- α-cristobalite SiO2(101) with 4.9 single silanols per nm², reaction Sn-O-H* + SiH(NMe2)3 → Sn-O-SiH(NMe2)2* + HNMe2 (next cycle's ligand exchange; following O-H* + SnCl4 → O-SnCl3* + HCl and then O-SnCl3* + H2O → O-SnCl2(OH)* + HCl and then O-SnCl2(OH)* + H2O → O-SnCl(OH)2* + HCl and then O-SnCl(OH)2* + H2O → O-Sn(OH)3* + HCl; the grafted Sn is bonded to one O and one OH of the surface), 1.63 nm² cell: RPBE//r2SCAN+rVV10 (remark: r2SCAN+rVV10 missed its lab check on barriers; a lower path may exist; the barrier may be largely the molecule's release from another site; the starting surface has a lower form) E_act (adsorbed reactants → TS) 0.79 eV, transition-state energy relative to the separated reactants 1.11 eV, reverse barrier height measured from the adsorbed product state 1.57 eV, effective barrier with desorption included (largest climb from any state to a later one along the reaction path) 1.11 eV